Computed values

With DFT-r2SCAN, we obtain for Sc5Zr (Cm) a ρλ along the worst axis of 31.4 ×10⁻¹⁶ Ω m² and a degree of transport spin polarisation of 40 %.

With r2SCAN+U, we obtain for ZnV2O4 (zinc vanadium oxide) (Cm) an electron effective mass of 21.00 m0.

Calculations on Mn2Ru intermetallic (P63/mmc) with DFT-r2SCAN yield a crystallographic density Dx of 9.11 g/cm3.

Calculations on TiTa2V2B6 (titanium tantalum vanadium boride) (Cmmm) with DFT-r2SCAN yield an elastic stiffness C11 of 625 GPa, an elastic stiffness C12 of 110 GPa, an elastic stiffness C13 of 144 GPa, an elastic stiffness C22 of 624 GPa, an elastic stiffness C23 of 143 GPa and an elastic stiffness C33 of 519 GPa.